First-principles data

TiMoN in I41md by PET-OMat-S (machine-learned potential) → lowest optical-branch frequency at the BZ center (negative for an imaginary mode) 121.8 cm^-1
TaSiC2 in R3m, neutral carbon-site vacancy (next to 3 Si and 1 Ta), 28 atoms/cell by DFT-PBE (remark: doubtful: the average over energy may be far from the value at the Fermi level itself, and can even change the other way) → DOS near EF (about ±0.4 eV) 0.358 states/eV per atom